diffusion of O toward the bulk at the Al-terminated θ-CuAl2(001) surface, O overlayer of areal density 9.6 nm⁻² (7 atoms per cell), most weakly held atom penetrating from its optimal site on the surface to its optimal site no more than 2.15 Å beneath it, remainder left adsorbed by BEEF-vdW + harmonic transition-state theory on rescaled rev-vdW-DF2 geometries and vibrations (remark: not checked against measurements; the layer reconstructs the surface, and other reconstructions may be lower; a whole plane shifted sideways, so it may depend on the slab's size) => log10 of the rate constant in s⁻¹ (200 °C) 5.8, log10 of the rate constant in s⁻¹ (300 °C) 7.1, log10 of the rate constant in s⁻¹ (400 °C) 8.0
a-TiO2, reaction Ti-O + H2O → Ti-OH + H-O of one molecule with one Ti-O bond, one bond selected for low ETS, r = 1.92 Å, CN(attacked Ti) = 5 O, CN(leaving O) = 3 Ti, θ(Ti–O–Ti) = 105° and 114° relative to the bond by transition-state theory on r2SCAN+rVV10 (remark: not checked against measurements; a learned potential made the glass; other bonds change too; may be several orders of magnitude too high; the search is unsure in glasses with a metal; the attacked bond doesn't fully break; no tunnelling or back reaction) => log10 of the rate constant in s⁻¹ (once the molecule is beside the bond, 25 °C) 4.5, log10 of the rate per bond in s⁻¹ (in equilibrium with the gas at 1 bar, 25 °C) 4.5
inward diffusion of B at the Ru/Si-terminated CsCl-type RuSi(110) surface, 1.4 B atoms/nm², from its most stable site on the surface to that up to 2.15 Å deep by RPBE + harmonic transition-state theory on rescaled rev-vdW-DF2 geometries and vibrations (remark: not checked against measurements) => log10 of the rate constant in s⁻¹ (200 °C) 11.0, log10 of the rate constant in s⁻¹ (300 °C) 11.3, log10 of the rate constant in s⁻¹ (400 °C) 11.6
gas-phase reaction Al(CH3CH2CH2CH2)(CH3)2 → Al(C2H5)(CH3)2 + C2H4 by transition-state theory on CCSD(T)//PBE0-D3(BJ) with Lindemann falloff (remark: the same calculation in ωB97M-V missed its lab check on main-group rates) => log10 of the rate constant in s⁻¹ (300 °C, in 100 Pa of N2) -2.2